r2SCAN run on monoclinic Mo₄Mn₂Al₃C₃ [C2/c] finished: mean Bader charge on molybdenum atoms = 0.41 e, mean Bader charge on manganese atoms = 0.54 e, mean Bader charge on aluminum atoms = 0.53 e, mean Bader charge on carbon atoms = -1.43 e
r2SCAN run on orthorhombic CrCoP [Pnma] finished: mean Bader charge on chromium atoms = 0.98 e, mean Bader charge on cobalt atoms = -0.06 e, mean Bader charge on phosphorus atoms = -0.92 e